Computed values

180° polarization domain wall on (213̄0) in wurtzite-structure GaP, IDB*-type boundary kinked every 2½ cells, advancing by displacement of its kinks, biaxially strained by +3% in the plane normal to the polar axis by PBEsol (remark: not checked against measurements; sensitive to the k-mesh) → domain-wall energy 213.3 mJ/m²
chromium boride Cr₅B₃ (space group I4/mcm, No. 140), r2SCAN-relaxed structure by r2SCAN + Boltzmann transport with a constant relaxation time (remark: this method missed its lab check on Hall coefficients for a constant mean free path) → ordinary R_H (B ∥ a, B → 0, 295 K) -1.65 ×10⁻¹⁰ m³/C, ordinary Hall coefficient R_0 in the low-field limit (T = 295 K, H ∥ c, negative for electrons) -3.09 ×10⁻¹⁰ m³/C, low-field ordinary Hall constant at 295 K, averaged over field directions (positive if hole-like) -2.13 ×10⁻¹⁰ m³/C
Al₃Sc intermetallic (space group Pm3̄m, No. 221), scandium atoms randomly occupying aluminum lattice sites, concentration 8% on the aluminum sublattice, 5.8 per 100 sites overall by PBEsol → density of states at the Fermi level 0.48 states/(eV atom)
isolated neutral Tc–Os atom pair, lowest electronic state found, relative to the separated-atom limit by scalar-relativistic CCSD(T) (remark: not checked against measurements; lacks spin-orbit coupling, which matters here) → interaction energy ΔE_int at 1.2 Å 82.73 eV, interaction energy ΔE_int at 1.3 Å 47.30 eV, interaction energy ΔE_int at 1.4 Å 26.02 eV, interaction energy ΔE_int at 1.5 Å 13.13 eV, interaction energy ΔE_int at 1.6 Å 5.505 eV
H₂* + Br* → HBr* + H* step on the Si-terminated (112) facet of tetragonal MoSi₂ by harmonic transition-state theory on optB88-vdW//rev-vdW-DF2 (remark: the same calculation in rev-vdW-DF2 missed its lab check on barriers) → lg(k_f/s⁻¹) at 200 °C, site-normalised, unit coverages -1.3, lg(k_f/s⁻¹) at 300 °C, site-normalised, unit coverages 0.5, lg(k_f/s⁻¹) at 400 °C, site-normalised, unit coverages 1.8, log10 k_b (s⁻¹ per site, unit coverages) at 300 °C 10.2
In–P bond cleavage in In(OH)₂(H₂O)-PH₂ (a cluster model of InP) by HCl in aqueous solution, 3 more waters included explicitly, 1 mol dm⁻³ etchant with its components already associated, metal first takes up the new ligand by PBE0-D3(BJ)/SMD//B3LYP-D4 (remark: this method missed its lab check; includes the metal's uptake of water; the metal may hold too few waters) → product-complex free energy at 25 °C, referenced to the free reactants -29.6 kJ/mol
La-substituted polar orthorhombic Hf₀.₅Zr₀.₅O₂ with La on 6.25% of cation sites and 1.56% of the O sites vacant to compensate it, (001) film under +2% biaxial strain, one quasirandom Hf₁₅Zr₁₅La₂O₆₃ supercell, lowest of the unconstrained polarization-reversal paths found, 32 f.u. reversed by LDA (remark: not checked against measurements) → ΔE_sw (switching barrier) 33.3 meV per formula unit
OH-terminated α-cristobalite SiO₂(101) bearing 4.9 single Si–OH groups per square nanometer, C atom (in C7H12NOZr; bonded to H, 2 C and Zr; one of 5 alike) of the adsorbed product of the step O-Zr(C5H5)(NMe2)2* + H2O → O-Zr(C5H5)(NMe2)(OH)* + HNMe2 (earlier: ZrCp(NMe2)3 binds at O-H and loses NMe2 as HNMe2), surface coverage 0.61 nm⁻² by HSE06 ΔSCF on r2SCAN+rVV10 geometries (remark: not checked against measurements; the product may have lower forms) → core-level C 1s binding-energy shift (relative to C bonded to H, 2 C and Zr in gaseous ZrCp(NMe2)3) 0.38 eV